With r2SCAN, we obtain for Si on Hf's site next to Sr on Hf's site in HfZrO4 (Pc) (polar orthorhombic phase, Hf and Zr in alternate (001) planes, charge -2) a Bader charge on a single O atom at 1.3 Å from the defect centre of -1.52 e, a Bader charge on a single O atom at 1.8 Å from the defect centre of -1.52 e, a Bader charge on a single O atom at 2.2 Å from the defect centre of -1.51 e, a Bader charge on a single O atom at 2.6 Å from the defect centre of -1.33 e, a 2-atom average of the O net atomic charge (Bader) at 2.8 Å from the defect center of -1.32 e and a Bader charge on a single O atom at 3.2 Å from the defect centre of -1.32 e.